| crystal | system | functional | remark | result |
|---|---|---|---|---|
| TiN(100) surface without adsorbates | one impact of a neutral 50 eV Ar atom, at normal incidence, lateral offsets 1.08 Å from N at the top and 1.12 Å from Ti 0.2 Å down from the top, surface at 0 K, at F_max on the projectile | r2SCAN molecular dynamics | one trajectory, not a mean | force on the projectile 47.9 eV/Å; distance from the projectile to the nearest Ti atom 1.51 Å; depth of the projectile (below the host's highest atom, negative above it) -0.70 Å; kinetic energy of the projectile 20.91 eV |
| dimerized Si(100) (2×1) with a single Cl chemisorbed on every dimer atom | one impact of a neutral 50 eV Ar atom, incident at 30° from the normal, on a line that passes 1.19 Å from Cl 1.9 Å above the top and 1.03 Å from Si 1.2 Å below the top, slab at 0 K, at the moment of the greatest force on the projectile | r2SCAN molecular dynamics | one trajectory, not a mean | force on the projectile 32.3 eV/Å; distance from the projectile to the nearest Cl atom 1.63 Å; depth of the projectile (below the host's highest atom, negative above it) -3.18 Å; kinetic energy of the projectile 34.52 eV |
| bare Ge(100), with buckled dimers (p(2×2)) | one impact of a neutral 50 eV Ar atom, incident along the normal, aimed at a point 0.1 Å from the highest Ge atom, on a line that passes 0.10 Å from Ge at the top and 1.87 Å from Ge 1.6 Å below the top, slab at 0 K, at the moment of the greatest force on the projectile | r2SCAN molecular dynamics | one trajectory, not a mean | force on the projectile 124.9 eV/Å; distance from the projectile to the nearest Ge atom 1.31 Å; kinetic energy of the projectile 3.73 eV |